Th₆As₂P₃S in C2/m | r2SCAN+rVV10 | Th-6d N(EF) per eV per Th atom: 0.57 | Th-5f N(EF) per eV per Th atom: 0.36 | As-4s N(EF) per eV per As atom: 0.003 | As-4p N(EF) per eV per As atom: 0.091 | P-3p N(EF) per eV per P atom: 0.077 | S-3p N(EF) per eV per S atom: 0.047
La₂RuIr₃Si₄ in P-4m2, 99Ru Mössbauer parameters | DFT (r2SCAN) | ruthenium isomer shift referenced to metallic ruthenium: -0.32 mm/s | Ru Mössbauer quadrupole coupling constant e²qQ: 0.57 mm/s | electric field gradient (EFG) Vzz at ruthenium nuclei: 7.33 ×10²¹ V/m² | EFG asymmetry (Ru): 0.00
KCeCdBr6 in P-31c | hybrid DFT (HSE06) | calculated direct band gap: 4.25 eV
NiInSn₃ in C2/m | DFT (r2SCAN) | 46 component of the elastic stiffness tensor in Voigt notation: -3.3 GPa
BaIr₁₂B₆ in R-3m | DFT (r2SCAN) | 11 component of the elastic stiffness tensor in Voigt notation: 388 GPa | 12 component of the elastic stiffness tensor in Voigt notation: 242 GPa | 13 component of the elastic stiffness tensor in Voigt notation: 193 GPa | 33 component of the elastic stiffness tensor in Voigt notation: 440 GPa | 44 component of the elastic stiffness tensor in Voigt notation: 119 GPa | 14 component of the elastic stiffness tensor in Voigt notation: -18.4 GPa
V₂MnB₂ in Immm | DFT (r2SCAN) | hyperbolic window width: 0.00 eV | ⟨ε2^inter⟩ (800–2500 nm): 49
BiSnSbO6 in P-31c | DFT (r2SCAN) | per-atom electron population of the occupied O(2p) states: 5.0 | band center ε_2p − E_VBM of occupied O states: -2.97 eV
Tl₂AsF₅ in Cmcm | r2SCAN+rVV10 shifted to the HSE06 gap | direct absorption edge (α = 1 μm⁻¹): 4.93 eV | calculated absorption onset relative to the band gap: 0.22 eV | direct absorption edge (α = 10 μm⁻¹): 5.07 eV | α_dir(589 nm): 0.00 per μm | ideal solar conversion efficiency of a 0.5 micron thick PV cell without phonon-assisted absorption: 0.0 %
EuPb in P4/mmm | DFT (r2SCAN) | volume-normalised absorption cross-section of a small spherical particle in water over 400–700 nm: 21 μm²/μm³ | volume-normalised absorption cross-section of a small spherical particle in water over 700–1350 nm: 6.0 μm²/μm³
SnSiP in Cmcm | r2SCAN+rVV10 | free-carrier plasma frequency: 4.45 eV | rms Fermi velocity ⟨v_F²⟩^(1/2): 10.4 ×10⁵ m/s | ρ0λ product: 27.4 ×10⁻¹⁶ Ω m² | ωp,min: 1.38 eV | largest principal plasma frequency: 6.52 eV | ρλ product along the best axis: 13.6 ×10⁻¹⁶ Ω m²
TaCo₂B in P2₁/c | DFT (r2SCAN) | magnetic moment per atom: 0.00 μ_B/atom
Mg₃Pd in Pmmn | DFT (r2SCAN) | hyperbolic window width: 0.00 eV | ⟨ε2^inter⟩ (800–2500 nm): 39
NiCu₆Au in P4/mmm | DFT (r2SCAN) | G-modulus: 59.8 GPa | Young modulus: 161 GPa | Poisson ratio (ν): 0.34 | density: 10.9 g/cc | inverse volume compressibility: 170 GPa | elastic anisotropy (universal index): 1.3
CaYNi4P4 in P4/mmm | DFT (r2SCAN) | ε2 at 3 eV excluding the intraband (Drude) term: 10 | ε2 at 5 eV excluding the intraband (Drude) term: 6.8
Ta4Ga2C in Pbam | DFT (r2SCAN) | per-atom electron population of the occupied Ta(5d) states: 3.9 | mean energy of the filled tantalum 5d states measured from the Fermi level: -2.43 eV | per-atom electron population of the occupied Ga(4s) states: 1.1 | mean energy of the filled gallium 4s states measured from the Fermi level: -6.75 eV | per-atom electron population of the occupied Ga(4p) states: 2.3 | mean energy of the filled gallium 4p states measured from the Fermi level: -2.95 eV
Y₅In in Cm | DFT (r2SCAN) | per-atom electron population of the occupied Y(4d) states: 2.0 | mean energy of the filled yttrium 4d states measured from the Fermi level: -1.01 eV | per-atom electron population of the occupied In(5s) states: 1.2 | mean energy of the filled indium 5s states measured from the Fermi level: -5.58 eV | per-atom electron population of the occupied In(5p) states: 2.4 | mean energy of the filled indium 5p states measured from the Fermi level: -1.76 eV
WNiSi in Pnma | DFT (r2SCAN) | DOS at the Fermi level: 0.31 per eV per atom
shandite-type Pd₃Pb₂S₂ | DFT (r2SCAN) | Pd-4d N(EF) per eV per Pd atom: 0.27 | Pb-6s N(EF) per eV per Pb atom: 0.043 | Pb-6p N(EF) per eV per Pb atom: 0.12 | S-3p N(EF) per eV per S atom: 0.24
KNaTlSb in F-43m | r2SCAN+rVV10 | me* (DOS): 1.4 m0 | effective density of states in the conduction band at 300 K: 4.3e+19 cm⁻³ | ΔE to next CB: 0.87 eV | hole effective mass: 0.32 m0 | hole DOS effective mass: 1.1 m0 | effective density of states in the valence band at 300 K: 3.1e+19 cm⁻³
Ba3IrN3 in P63/m | DFT (r2SCAN) | minimum iridium–nitrogen bond distance d_min: 1.87 angstrom | minimum barium–nitrogen bond distance d_min: 2.83 angstrom
CsRhUSe₃ in Cmcm | r2SCAN+rVV10 | minimum rhodium–selenium bond distance d_min: 2.44 angstrom | minimum uranium–selenium bond distance d_min: 2.80 angstrom | minimum cesium–selenium bond distance d_min: 3.56 angstrom
Co₆Be₅Ge in Cmmm | DFT (r2SCAN) | formation energy per atom: -0.19 eV/atom
Hf2Ni2Rh4B in I4/mmm | DFT (r2SCAN) | reflectance dip wavelength: 400 nm | reflectance at the local minimum of the reflection spectrum: 51 %
LaFe₄Si in Cmmm | DFT (r2SCAN) | G-modulus: 62.2 GPa | Young modulus: 157 GPa | Poisson ratio (ν): 0.26 | density: 6.95 g/cc | inverse volume compressibility: 109 GPa | elastic anisotropy (universal index): 0.24
YMnInS₃ in Pnma | r2SCAN+rVV10 | me* along c: 1.3 m0 | me* along b: 2.0 m0 | effective electron mass in the a direction: 3.6 m0
LaTmO3 in Pnma | r2SCAN shifted to the HSE06 gap (remark: 4f levels left out) | direct absorption edge (α = 1 μm⁻¹): 6.53 eV | calculated absorption onset relative to the band gap: 0.07 eV | direct absorption edge (α = 10 μm⁻¹): 6.74 eV | α_dir(589 nm): 0.00 per μm | ideal solar conversion efficiency of a 0.5 micron thick PV cell without phonon-assisted absorption: 0.0 %
K3Sr2NpSe6 in C2/m | r2SCAN+rVV10 | minimum neptunium–selenium bond distance d_min: 2.78 angstrom | minimum strontium–selenium bond distance d_min: 3.09 angstrom | minimum potassium–selenium bond distance d_min: 3.23 angstrom
Ca2PtPuO6 in C2/m | DFT (r2SCAN) | minimum plutonium–oxygen bond distance d_min: 1.90 angstrom | minimum platinum–oxygen bond distance d_min: 2.00 angstrom | minimum calcium–oxygen bond distance d_min: 2.27 angstrom
indium(III) arsenate (InAsO₄) in Cmcm | DFT (r2SCAN) | r²SCAN energy gap without spin-orbit interaction: 2.32 eV
Sc₂Fe₃Al in R-3m | DFT (r2SCAN) | minimum iron–aluminum bond distance d_min: 2.53 angstrom | Fe–Fe nearest-neighbor distance: 2.53 angstrom | minimum scandium–iron bond distance d_min: 2.95 angstrom
PtCu₂Au₆ in C2/m | DFT (r2SCAN) | ε2 at 3 eV excluding the intraband (Drude) term: 8.9 | ε2 at 5 eV excluding the intraband (Drude) term: 5.2
Li4PaO5 in I4/m | DFT (r2SCAN) | formation energy per atom: -2.56 eV/atom